Si3CGe2 [I-4m2], neutral Ge-on-Si antisite (next to 2 C), 30-atom cell by DFT-LDA => average outward displacement of the defect's nearest neighbors 0.098 Å, largest displacement magnitude among host-lattice atoms 0.099 Å
ordered Sc0.6Al0.4N [R-3m, No. 166], neutral Sc-site vacancy (site 1 of 2), 40-atom cell by DFT (PBEsol) => average outward displacement of the defect's nearest neighbors 0.093 Å, largest displacement magnitude among host-lattice atoms 0.103 Å